We ran HSE on a fluorine substitutional on sulfur in triclinic Bi<sub>3</sub>In<sub>4</sub>S<sub>10</sub> in P-1, triclinic (2i site at (0.38, 0.46, 0.67)) (remark: further charges may be stable) and found that its E(-1/+1) - E<sub>VBM</sub> is 1.51 eV and its E<sub>CBM</sub> - E(-1/+1) is 0.07 eV. When Ag on Nb's site in Ag3NbSe2S2 in Cmm2 is calculated with r2SCAN+rVV10 with HSE06 band edges (remark: further charges may be stable), the E(-3/-2) - E<sub>VBM</sub> is 1.86 eV and the E<sub>CBM</sub> - E(-3/-2) is 0.42 eV. When Be on Si's site next to S on C's site in 4H-SiC in P63mc is calculated with r²SCAN, the E(0/+1) - E<sub>VBM</sub> is -0.17 eV. We ran DD-RSH-CAM on a silicon substitutional on aluminum in monoclinic ordered CuAlSe<sub>1.5</sub>S<sub>0.5</sub> in C2, monoclinic (remark: further charges may be stable) and found that its E(-1/+1) - E<sub>VBM</sub> is 2.44 eV and its E<sub>CBM</sub> - E(-1/+1) is 0.77 eV. When Si on Al's site in AgAlSiSe4 in I-4 is calculated with r2SCAN+rVV10 with HSE06 band edges (remark: further charges may be stable), the E(-1/+1) - E<sub>VBM</sub> is 2.08 eV and the E<sub>CBM</sub> - E(-1/+1) is 0.86 eV. When a nitrogen substitutional on oxygen in ilmenite-type MgSnO<sub>3</sub> is calculated with HSE, the E(+2/+3) - E<sub>VBM</sub> is 1.39 eV, the E<sub>CBM</sub> - E(+2/+3) is 3.12 eV, the E(-1/0) - E<sub>VBM</sub> is 2.77 eV and the E<sub>CBM</sub> - E(-1/0) is 1.75 eV. When a chlorine substitutional on oxygen in orthorhombic Ba<sub>2</sub>SiO<sub>4</sub> in Pnma, orthorhombic (4c lattice site at (0.19, 0.25, 0.43) in reduced coordinates) is calculated with r2SCAN with HSE06 band edges (remark: further charges may be stable), the E(-1/+1) - E<sub>VBM</sub> is 4.95 eV and the E<sub>CBM</sub> - E(-1/+1) is 1.47 eV. We ran r2SCAN with HSE06 band edges on a carbon substitutional on oxygen in ilmenite LiNbO<sub>3</sub> and found that its E(+3/+4) - E<sub>VBM</sub> is 3.43 eV and its E<sub>CBM</sub> - E(+3/+4) is 2.07 eV. We ran r2SCAN with HSE06 band edges on an aluminum substitutional on magnesium in orthorhombic MgScGaO<sub>4</sub> in Imma, orthorhombic and found that its E(0/+1) - E<sub>VBM</sub> is 4.73 eV and its E<sub>CBM</sub> - E(0/+1) is 0.04 eV. We ran r2SCAN+rVV10 with HSE06 band edges on a hydrogen interstitial in defect chalcopyrite ZnAl<sub>2</sub>Te<sub>4</sub> and found that its E(-1/+1) - E<sub>VBM</sub> is 1.04 eV and its E<sub>CBM</sub> - E(-1/+1) is 1.40 eV. We ran r2SCAN+rVV10 with HSE06 band edges on sulfur on the indium site in monoclinic In<sub>2</sub>Se<sub>2</sub>S in C2/m, monoclinic (4i site at (0.12, 0, 0.44)) (remark: The perfect crystal gains by a distortion that a defect or a carrier set off in another calculation, so it is probably unstable at 0 K, and these numbers are for the undistorted form) and found that its E(0/+1) - E<sub>VBM</sub> is 0.87 eV, its E<sub>CBM</sub> - E(0/+1) is 1.12 eV, its E(-1/0) - E<sub>VBM</sub> is 1.02 eV and its E<sub>CBM</sub> - E(-1/0) is 0.97 eV. We ran DD-RSH-CAM on a tungsten substitutional on antimony in monoclinic InSbO<sub>4</sub> in P2<sub>1</sub>/c, monoclinic and found that its E(0/+1) - E<sub>VBM</sub> is 4.00 eV and its E<sub>CBM</sub> - E(0/+1) is 0.02 eV.